We ran HSE06 + SOC on hole carriers in Ca2HfZrN4 (P2/m, no. 10) and found that its thermopower at 600 K for a doping level of 1e+18 cm⁻³ is 551 μV/K, its thermopower at 600 K for a doping level of 1e+19 cm⁻³ is 356 μV/K, its thermopower at 600 K for a doping level of 1e+20 cm⁻³ is 181 μV/K and its thermopower at 600 K for a doping level of 1e+21 cm⁻³ is 71 μV/K.
We ran HSE06 + SOC on n-type carriers in Y2AgF7 (R-3m, no. 166) and found that its thermopower at 600 K for a doping level of 1e+18 cm⁻³ is -568 μV/K, its thermopower at 600 K for a doping level of 1e+19 cm⁻³ is -371 μV/K, its thermopower at 600 K for a doping level of 1e+20 cm⁻³ is -182 μV/K and its thermopower at 600 K for a doping level of 1e+21 cm⁻³ is -37 μV/K.
When hole carriers in Ca2Sn3O8 (C2/m, no. 12) is calculated with r2SCAN + SOC (remark: The holes are so heavy that they may hop rather than move in bands, which the calculation assumes), the thermopower at 600 K for a doping level of 1e+18 cm⁻³ is 850 μV/K, the thermopower at 600 K for a doping level of 1e+19 cm⁻³ is 652 μV/K, the thermopower at 600 K for a doping level of 1e+20 cm⁻³ is 453 μV/K and the thermopower at 600 K for a doping level of 1e+21 cm⁻³ is 255 μV/K.
When n-type carriers in orthorhombic lead(II) oxide is calculated with r2SCAN + SOC, the thermopower at 600 K for a doping level of 1e+18 cm⁻³ is -582 μV/K, the thermopower at 600 K for a doping level of 1e+19 cm⁻³ is -385 μV/K, the thermopower at 600 K for a doping level of 1e+20 cm⁻³ is -196 μV/K and the thermopower at 600 K for a doping level of 1e+21 cm⁻³ is -55 μV/K.